Calculated properties

According to r2SCAN meta-GGA, Cu10Cd3Zn2Sn5S20 [C2, monoclinic] has a bulk modulus K of 74 GPa.
According to r2SCAN meta-GGA, Au at infinite dilution in FeCo [Fd-3m, cubic] has a dissolution energy of gold of 0.98 eV, an E_sol(Au) at the solubility limit of 0.98 eV and an Au solute misfit volume ΔV of 7.3 Å3.
According to r2SCAN meta-GGA, Cu2CdSnSe3S (001) [Cm, monoclinic] (remark: on the first side of (001), next to Cu and S) has a r2SCAN H2(g) dissociative chemisorption barrier of 1.569 eV, an adsorption energy ΔE_ads of H2 dissociated into neighboring fragments, calculated with r2SCAN of 1.49 eV and a transition-state (TS) energy for H2 splitting at the r2SCAN level of 1.57 eV.
According to r²SCAN+rVV10, the (110) surface of Al4Sb3As [P-43m] has a surface energy σ of 0.78 J m⁻².
At the r2SCAN meta-GGA level, Ca2GeO4 (111) [Pbam, orthorhombic] shows a surface energy σ of 0.75 J m⁻².
According to r2SCAN meta-GGA, kesterite Cu2BeSnSe4 (211) (remark: may be polar) has a surface energy σ of 0.50 J m⁻².
According to r²SCAN+rVV10, LiBa3Pb3 [C2/m] has a mass density of 6.63 g cm⁻³, a formation energy with respect to competing phases of 11 meV/atom, an atomisation energy per atom of 3.22 eV/atom and a total density of states (TDOS) at EF of 0.39 per eV per atom.
At the DD-r²SCANH with spin-orbit coupling level, Cd3(AsO4)(BO3) [Pna21, orthorhombic] shows a DD-r²SCANH direct–fundamental gap difference Eg,dir − Eg of 0.23 eV.
According to r²SCAN+rVV10, ZrCu2Zn [Fm-3m] has a formation energy per atom of -0.25 eV/atom.
At the r²SCAN0 level, AlAsO4 [P3121] shows a theoretical lowest direct bandgap of 7.75 eV, a mass density of 3.36 g cm⁻³ and a formation energy with respect to competing phases of -100 meV/atom. When it is measured, the density is 3.32 g/cm³ (alarsite).
At the r2SCAN meta-GGA level, Li3Rh2In3 [R3m] shows a bulk modulus K of 88 GPa.
At the DD-r²SCANH with spin-orbit coupling level, rhombohedral LaOF [R-3m, rhombohedral] shows a DD-r²SCANH direct–fundamental gap difference Eg,dir − Eg of 0.00 eV.
At the r²SCAN+rVV10 level, the boron interstitial in ordered Mg0.2Hg0.8Te [I-4m2, tetragonal] (remark: may include the filling of a band) shows an interstitial boron binding energy of -2.66 eV.
According to r2SCAN meta-GGA, CoNiAs [P-62m, hexagonal] has a volume per atom of 11.9 Å3/atom.
According to r2SCAN meta-GGA, the hydrogen interstitial in Sc2Zn3Ga3 [Pmmm, orthorhombic] has an interstitial hydrogen binding energy of -0.14 eV, a ΔV_rel(H_i) of 2.4 Å3 and a change in total cell magnetisation on addition of one hydrogen atom of 0.00 μB.
According to r2SCAN meta-GGA, W2GaC [P63/mmc, hexagonal] has a theoretical VBM–CBM gap of 0.00 eV.